First-principles data

- Pb2FeTaO6 in P4/mmm: PET-OMat-S (machine-learned potential) wavenumber of the lowest-lying optical phonon at the Brillouin zone centre (negative if imaginary) -89.46 1/cm
- MnFe5Ni6 in P4/mmm: MACE-MPA-0 (machine-learned potential) wavenumber of the lowest-lying optical phonon at the Brillouin zone centre (negative if imaginary) 55.73 1/cm
- Rb3BrI2 in P4/mmm, fixed Cs3BrI2 cell: PET-OMAD-S (machine-learned potential) wavenumber of the lowest-lying optical phonon at the Brillouin zone centre (negative if imaginary) 17.01 1/cm
- cubic Laves phase YCo2: CHGNet 0.3.0 (machine-learned potential) wavenumber of the lowest-lying optical phonon at the Brillouin zone centre (negative if imaginary) 62.64 1/cm
- ordered Ge0.875Si0.125 in Pmm2, (100) biaxial strain, ε = -3%: LDA wavenumber of the lowest-lying optical phonon at the Brillouin zone centre (negative if imaginary) 73.24 1/cm
- ScNbSe4 in P-6m2: vdW-DF wavenumber of the lowest-lying optical phonon at the Brillouin zone centre (negative if imaginary) 24.12 1/cm
- BeZnSe2 in P3m1, +1.5% shear, axes [0001] and [11-20]: revPBE (remark: doubtful) wavenumber of the lowest-lying optical phonon at the Brillouin zone centre (negative if imaginary) 72.30 1/cm
- HfZrS2Se2 in P-3m1, under uniaxial strain of +1% in the [1-100] direction: MACE-MPA-0+D3(BJ) (machine-learned potential) wavenumber of the lowest-lying optical phonon at the Brillouin zone centre (negative if imaginary) 22.40 1/cm
- PbMn2SeTe2 in Imm2: MACE-MPA-0 (machine-learned potential) wavenumber of the lowest-lying optical phonon at the Brillouin zone centre (negative if imaginary) 12.35 1/cm
- CaF2-type NiSi2: PET-OMat-S (machine-learned potential) wavenumber of the lowest-lying optical phonon at the Brillouin zone centre (negative if imaginary) 292.4 1/cm
- K2MgSiO4 in F-43m: MACE-MPA-0 (machine-learned potential) wavenumber of the lowest-lying optical phonon at the Brillouin zone centre (negative if imaginary) -161.8 1/cm
- Bi2Te2S in R-3m, (0001) biaxial strain, ε = +3.6%: PET-OMAD-S+D3(BJ) (machine-learned potential) wavenumber of the lowest-lying optical phonon at the Brillouin zone centre (negative if imaginary) 44.03 1/cm